Simulation summary

r²SCAN run on lithium calcium phosphate(101) slab [I4̄] (remark: perhaps lowered by a distortion) finished: surface energy σ = 0.96 J/m2
r²SCAN run on Ba2Ru2Cu4P5 [I4/mmm], (001) surface finished: surface energy σ = 0.76 J/m2